Calculated properties

interface of Al0.1875Ga0.8125N with In0.125Ga0.875N (substrate: Al0.1875Ga0.8125N(0001)) | HSE06 + spin-orbit coupling | band offset CBM(In0.125Ga0.875N) − CBM(Al0.1875Ga0.8125N): -0.576 eV | calculated band gap of Al0.1875Ga0.8125N: 3.60 eV | calculated band gap of In0.125Ga0.875N: 2.73 eV
orthorhombic Ni2Si (001) deposited on orthorhombic CdP2 (100) | r²SCAN+rVV10 (remark: this method failed a lab check: work of separation) | work of separation per unit area: 1.75 J m-2
orthorhombic Cu3Al (100) deposited on tetragonal Mo5Si3 (110) | r²SCAN+rVV10 | work of separation per unit area: 3.53 J m-2 | shortest distance across the interface: 2.37 Å | Φ(Cu3Al) − Φ(Mo5Si3): 0.418 eV
tetragonal NaMgAs (101)/tetragonal AlInP2 (100) [zincblende (110)] heterointerface, fit 2 | r²SCAN+rVV10 with HSE06 band edges | band offset VBM(NaMgAs) − VBM(AlInP2): 0.0488 eV | band offset CBM(NaMgAs) − CBM(AlInP2): -0.382 eV
cubic Ir (111) deposited on cubic BaS (100) | r²SCAN+rVV10 | shortest distance across the interface: 2.37 Å | interface dipole Δ: 2.89 eV
Li-ended LiAlO2 (101) (γ-LiAlO2 type) covered by Ba (110) | r²SCAN+rVV10 | interface spacing: 1.58 Å
cubic Pt (111) deposited on rhombohedral As (0001) | r²SCAN+rVV10 | work of separation per unit area: 2.06 J m-2 | shortest distance across the interface: 2.37 Å | Φ(Pt) − Φ(As): 1.43 eV
cubic Cu (111) deposited on rhombohedral RbLaO2 (0001) | r²SCAN+rVV10 (remark: this method failed a lab check: work of separation) | work of separation per unit area: 0.427 J m-2
zircon-type scandium vanadate [#141] | r²SCAN, for its lowest face | γs: 0.60 J m-2 | ionization potential of the surface: 7.88 eV
Fm-3m PbTe(100) on Fm-3m KBr(100) | r²SCAN+rVV10 | work of separation per unit area: 0.394 J m-2 | shortest distance across the interface: 3.44 Å | interface dipole Δ: 0.895 eV
La8PtGe5 [I-4] | r²SCAN | first-stage gravimetric Mg uptake capacity: 1.1 %
film of cubic Al (100) on cubic SrN2O6 (100) | r²SCAN+rVV10 with HSE06 band edges (remark: this method failed a lab check: a barrier's change between two metals on one substrate) | n-type SBH: 1.65 eV | p-type SBH: 4.13 eV